Ge11C3 (Cm) / PET-OMAD-S (machine-learned potential) / frequency of the lowest Γ-point optical mode (negative values denote imaginary frequencies) 66.27 cm-1
rocksalt zinc oxide, +1.5% isotropic strain within the (001) plane / GGA-PBE / frequency of the lowest Γ-point optical mode (negative values denote imaginary frequencies) 154.1 cm-1 / mean high-frequency relative permittivity 5.595 [experiment: unstrained ZnO (P63mc): electronic permittivity 3.7 (optical frequencies)]
AlSn (P-6m2), -4.5% uniaxial strain along [0001] / PET-OMAD-S (machine-learned potential) / frequency of the lowest Γ-point optical mode (negative values denote imaginary frequencies) 99.52 cm-1
HfCo2Cu (P3m1) / MACE-MPA-0 (machine-learned potential) / frequency of the lowest Γ-point optical mode (negative values denote imaginary frequencies) 42.31 cm-1
TiTaNbCo9 (P4mm) / MACE-MPA-0 (machine-learned potential) / frequency of the lowest Γ-point optical mode (negative values denote imaginary frequencies) 96.96 cm-1
Y2PtZn (P4/mmm), (001) plane strained biaxially by +1%, remaining dimensions unchanged / SevenNet-l3i5 (machine-learned potential) / frequency of the lowest Γ-point optical mode (negative values denote imaginary frequencies) 64.27 cm-1
AuGaO2 (P3m1) / SevenNet-0 (machine-learned potential) / frequency of the lowest Γ-point optical mode (negative values denote imaginary frequencies) -101.6 cm-1
Pb3Mg3Sb2WO14 (P321) / CHGNet 0.3.0 (machine-learned potential) / frequency of the lowest Γ-point optical mode (negative values denote imaginary frequencies) 39.22 cm-1